r²SCAN molecular dynamics predicts that one impact of a neutral 5 eV H atom on free monolayer of h-BN (incident along the normal, aimed at a point 0.1 Å from the highest B atom, on a line that passes 0.10 Å from B at the top and 1.38 Å from N at the top, slab at 0 K, at the moment of the greatest force on the projectile) (remark: one trajectory, not a mean) has an instantaneous force on the projectile of 25.1 eV/Å, a distance from the impinging particle to its closest boron neighbor of 0.83 Å, a depth of the incident particle beneath the highest host atom (negative when above) of -0.82 Å and a projectile kinetic energy E_k of 0.11 eV.

r²SCAN molecular dynamics gives one impact of a neutral 25 eV Kr atom on Si(100)-(2×1) with F-saturated dimers (1 F on each dimer Si) (polar angle 0°, aim 0.1 Å from highest Si, trajectory clearing F at 1.5 Å above the top by 0.59 Å and Si at the top by 0.10 Å, T_slab = 0 K, at F_max on the projectile) (remark: one trajectory, not a mean) an instantaneous force on the projectile of 17.2 eV/Å, a distance from the impinging particle to its closest fluorine neighbor of 1.80 Å, a depth of the incident particle beneath the highest host atom (negative when above) of -2.88 Å and a projectile kinetic energy E_k of 16.30 eV.

r²SCAN molecular dynamics gives one impact of a neutral 50 eV Ar atom on clean Cu(111) (target at 0 K, bombarded at 30° to the normal, line of incidence 0.44 and 1.77 Å from two Cu atoms in the top surface plane, when the incident particle experiences the largest force) (remark: one trajectory, not a mean) an instantaneous force on the projectile of 117.0 eV/Å, a distance from the impinging particle to its closest copper neighbor of 1.26 Å, a depth of the incident particle beneath the highest host atom (negative when above) of -1.15 Å and a projectile kinetic energy E_k of 15.40 eV.

r²SCAN molecular dynamics predicts that one impact of a neutral 25 eV Ar atom on amorphous SiO2 with 4.1 Si-CH3 per nm² (incident along the normal, on a line that passes 1.54 Å from O 3.2 Å below the top and 1.40 Å from O 5.8 Å below the top, slab at 0 K, at the moment of the greatest force on the projectile) (remark: one trajectory, not a mean; a learned potential made the glass) has an instantaneous force on the projectile of 27.1 eV/Å, a distance from the impinging particle to its closest silicon neighbor of 1.69 Å and a depth of the incident particle beneath the highest host atom (negative when above) of 4.65 Å.

r²SCAN molecular dynamics predicts that one impact of a neutral 25 eV He atom on clean W(100) (normal incidence, aim line 1.86 Å off one topmost W and 1.91 Å off a second topmost W, 0 K, frame of greatest force on the projectile) (remark: one trajectory, not a mean) has an instantaneous force on the projectile of 80.8 eV/Å, a distance from the impinging particle to its closest tungsten neighbor of 1.04 Å, a depth of the incident particle beneath the highest host atom (negative when above) of 6.99 Å and a projectile kinetic energy E_k of 1.27 eV.

r²SCAN molecular dynamics predicts that one impact of a neutral 50 eV Ar atom on β-Si3N4(0001) with 6.0 NH2 and 6.0 NH per nm², after 6.0 exchanges per nm² of NH2 for Cl (incident along the normal, aimed at a point 0.1 Å from the highest Si atom, on a line that passes 1.00 Å from Cl 1.7 Å above the top and 0.10 Å from Si 0.1 Å below the top, slab at 0 K, at the moment of the greatest force on the projectile) (remark: one trajectory, not a mean) has an instantaneous force on the projectile of 42.6 eV/Å, a distance from the impinging particle to its closest chlorine neighbor of 1.59 Å, a depth of the incident particle beneath the highest host atom (negative when above) of -2.62 Å and a projectile kinetic energy E_k of 28.10 eV.

r²SCAN molecular dynamics gives one impact of a neutral 25 eV Ar atom on bare Al2O3(0001) in the α phase (incident along the normal, on a line that passes 0.74 Å from O 0.1 Å below the top and 1.36 Å from Al at the top, slab at 0 K, at the moment of the greatest force on the projectile) (remark: one trajectory, not a mean) an instantaneous force on the projectile of 28.1 eV/Å, a distance from the impinging particle to its closest oxygen neighbor of 1.71 Å and a depth of the incident particle beneath the highest host atom (negative when above) of -1.01 Å.